First-principles data

| Compound | Symmetry | Method | Remark | Energy of formation [eV/atom] |
|---|---|---|---|---|
| ScMgSe₂ | R-3m, rhombohedral | PET-OMat-S (machine-learned potential) | - | -1.35 |
| Zn3Ga3Te2SeI3 | P31m | MS-PBEl | doubtful: it includes the strain energy of another functional's geometry | -0.35 |
| GaAl3PAs3 | Cm | r2SCAN meta-GGA | - | -0.61 |
| Y2ScN2 | Cm | rMS-RPBEl | - | -1.31 |
| La3BiO3 | C2/m | r2SCAN meta-GGA | - | -3.03 |
| ordered Hf₀.₅Zr₁.₅Ga | Fmm2, orthorhombic | DFT (PBEsol) | - | -0.49 |
| NbBiO₄ | Cmc2₁, orthorhombic | r2SCAN meta-GGA | - | -2.28 |
| GaIn₂Sb₃ | Cmc2₁, orthorhombic | PET-MAD-S 1.6 (machine-learned potential) | - | -0.21 |